{"formula": "tetragonal Ga₄Co₅Mg", "sg": "P4/mmm", "xc": "r²SCAN", "density of states within about 0.2 eV of the Fermi level [states/eV per atom]": 0.336}
{"formula": "V3PdCu", "sg": "I4mm", "xc": "HSEsol", "density of states within about 0.2 eV of the Fermi level [states/eV per atom]": 0.545}
{"formula": "Ta4SiSe8", "sg": "F-43m", "case": "(001) surface, 5.2 Å film", "xc": "r2SCAN+SOC", "density of states within about 0.2 eV of the Fermi level [states/eV per atom]": 0.519}
{"formula": "monoclinic In₃Ni₇", "sg": "C2/m", "case": "(010)-oriented surface, 5.7 Å thick", "xc": "HSE06", "density of states within about 0.2 eV of the Fermi level [states/eV per atom]": 0.467}